First-principles data

hydroxylated monoclinic-phase HfO2(-111) with a terminal OH density of 2.3 nm⁻², a bridging OH density of 2.3 nm⁻² and 2.3 H2O per nm², etch step *Hf + *OH + HCl(g) + H2O(g) → *Hf-Cl + H2O(g) + H2O(g) (HCl turning OH into H2O, with H2O as the proton's relay), in-plane supercell area: 1.31 nm2 by rev-vdW-DF2//r²SCAN+rVV10 (remark: not checked against measurements; no saddle was found; the barrier from the intact adsorbed state is unknown) => effective barrier including desorption, defined as the largest rise from any state to a later state 1.42 eV
amorphous SiO2 surface with an OH density of 4.1 nm⁻², MoCl5 adsorbed on a full inhibitor layer of acetic acid (bound by AcOH + OH* → C2H3O2* + H2O; 3.4 per nm²), less one molecule per cell,, 1.45 nm² periodic slab model by optB88-vdW//r²SCAN+rVV10 (remark: not checked against measurements; one patch of a glass that a learned potential made; the slab has a lower form) => molecular adsorption energy (negative if bound) -1.15 eV
junction of two bcc Mo(001) electrodes separated by O at 28.5 atoms per nm², stack given from the bottom upwards, close-packed rows aligned by r²SCAN + Landauer transport (remark: this method missed its lab check on sharp joins of pure metals; an idealized interface; a lower structure may exist) => spin-up resistance-area product 22.4 fΩ m², specific resistance, ↓ spin channel only 20.2 fΩ m²
monoclinic HfO2(001) between Ti3AlC(001) electrodes, O atom (bonded to 3 Hf at 1.99 to 2.12 Å; 3.0 Å from the defect's centre; 4.3 Å into the monoclinic HfO2(001) from the electrode's outer plane) at Al on Hf's site (2.8 Å into the monoclinic HfO2(001) from the electrode's outer plane) in a stack by r²SCAN ΔSCF (remark: atoms' shifts narrowly missed their lab check; one small model of the interface; the stack's own moments are left out; the shift's zero is unsure by a few tenths of an eV) => O 1s core-level shift relative to the mean binding energy 3 to 5.5 Å from the metal in defect-free monoclinic HfO2(001) -0.46 eV